## monoclinic Y6P5As in C2/m, (010) facet, slab thickness = 11.9 Å
PBEsol results
work function: 3.73 eV

## orthorhombic Hf3Ni2Zn9 in Immm
PET-OMat-S (machine-learned potential) results
formation energy: -0.23 eV/atom

## tetragonal VRu3Si2 in P4/mmm, Va_Ru^{0} (14-fold site), 24-atom supercell, elemental reference states
LDA results
remark: doubtful: it includes the strain energy of another functional's geometry
formation energy: 2.56 eV

## orthorhombic NbV4B6 in Cmmm
PBEsol results
lattice constant a: 2.997 Å
lattice constant b: 21.30 Å
lattice constant c: 3.088 Å

## tetragonal Na2H4AlO4Cl in P4/nmm, Vac_Cl^{0}, 48-atom supercell
r2SCAN results
calculated widest gap near the Fermi level: 3.895 eV
calculated gap between filled and empty levels: 0.397 eV

## triclinic ordered MoS0.5Se0.75Te0.75 in P1
HSE06+D3(BJ) results
calculated widest gap near the Fermi level: 0.999 eV
calculated gap between filled and empty levels: 0.999 eV

## tetragonal KRh2P2 in I4/mmm, (100) facet, slab thickness = 7.8 Å
HSE06 results
work function: 4.36 eV

## SnGe4S2Te3 in R3m, (11-20) surface, 6.1 Å film
LDA results
electron affinity: 4.36 eV

## FeNi2 in I4/mmm, (110) surface, 3.5 Å film
WC results
work function: 4.57 eV

## rhombohedral Ca2Rh3AgO8 in R3m
HSE06 results
calculated widest gap near the Fermi level: 1.747 eV
calculated gap between filled and empty levels: 0.502 eV

## SnHfS3 in Pnma
r2SCAN results
hole mass (harmonic mean over directions): 0.657 m_e

## orthorhombic CaMgGe in Pnma, P_Ge, site fraction 1/8
OFR2 results
remark: doubtful: it includes the strain energy of another functional's geometry
substitution energy: -0.53 eV

## normal spinel Mg2SnO4
rigid-ion Morse (force field) results
longitudinal speed of sound in a polycrystal: 6.723 km/s
transverse speed of sound in a polycrystal: 3.220 km/s
elastic Debye temperature: 476.2 K
observed: longitudinal speed of sound 6.83 km/s (spinel, polycrystal), transverse speed of sound 3.91 km/s (spinel, polycrystal)

## Pd3CuZn in Cmcm, (110) surface, 7.9 Å film
vdW-DF-cx results
remark: doubtful
density of states within about 0.2 eV of the Fermi level: 0.529 states/eV per atom

## stannite-type Cu2CdSnSe4, Bi_Sn, site fraction 1/4
r2SCAN results
lattice constant a: 5.871 Å
lattice constant c: 11.55 Å
mean distance from the doped site to its 4 nearest neighbours: 2.762 Å
change in volume per atom: 1.321 %

## orthorhombic CaLaNiCu in Amm2
SevenNet-l3i5 (machine-learned potential) results
remark: without LO-TO splitting
highest zone-center phonon frequency: 177 cm-1

## ordered YPt2In0.5Al0.5, thin (10-10)-oriented layer, about 8 Å thick, with silver in place of the outermost platinum
HISS results
work function: 3.51 eV

## orthorhombic ordered Zr0.5Ti0.5WSi4 in C222, Vac_Si^{0} (next to 9 Si, 1 Ti, 2 W and 2 Zr), 24-atom supercell, elemental reference states
PBEsol results
formation energy: 1.73 eV

## orthorhombic CoNi2Cu3Al6 in Cmmm, Ni_Cu^{0} (next to 8 Al, 3 Cu and 3 Ni), 24-atom supercell, elemental reference states
PBEsol results
formation energy: -0.87 eV

## La6PtSe5 in C2/m
r2SCAN+SOC results
remark: doubtful: it includes the strain energy of another functional's geometry
formation energy: -2.10 eV/atom

## cubic RhPtSi in F-43m, Fe_Pt, site fraction 1/8
HSE06 results
density of states within about 0.4 eV of the Fermi level: 0.258 states/eV per atom
spin polarisation near the Fermi level: -15.30 %
net spin moment of the cell: 3.717 μB
largest spin moment on one atom: 3.249 μB

## cubic BaPdSi in P213
PBEsol results
formation energy: -0.75 eV/atom

## fergusonite LaNbO4 in C2/c, Fe_Nb, site fraction 1/4
r2SCAN results
net spin moment of the cell: 3 μB
largest spin moment on one atom: 2.202 μB

## trigonal Ni2In2Bi in P3m1, (11-20) facet, slab thickness = 4.4 Å
r2SCAN results
remark: doubtful
density of states within about 0.2 eV of the Fermi level: 0.502 states/eV per atom

## monoclinic K2Na2Ag2SbBi in Pm
BEEF-vdW results
formation energy: -0.33 eV/atom

## LaScZn2 in P4/mmm
PET-OMAD-S (machine-learned potential) results
elastic constant C44: 38.57 GPa
Poisson's ratio (Hill average): 0.342

## monoclinic ordered In0.5Ga0.5S0.25Se0.75 in Pm, Se_S^{0} (next to 3 Ga), 32-atom supercell, elemental reference states
rVV10 results
formation energy: 0.24 eV

## monoclinic Hf5SnSb2 in C2/c
MS-PBEl results
density of states within about 0.4 eV of the Fermi level: 0.702 states/eV per atom

## tetragonal ordered Ta8CuAuAl1.5Ga0.5 in I422
PET-MAD-S 1.6 (machine-learned potential) results
formation energy: -0.13 eV/atom

## Zr3Te in P4/mmm
HSE06 results
calculated band gap: 0.00 eV

## monoclinic TiSi4C5 in Cm, C_Si^{0} (site 4 of 4), 30-atom supercell
r2SCAN+rVV10 results
calculated widest gap near the Fermi level: 1.577 eV
calculated gap between filled and empty levels: 1.577 eV

## Zr3Zn4In2 in C2/m, (010) surface, 4.4 Å film
PET-OMat-S (machine-learned potential) results
surface energy: 1.11 J/m2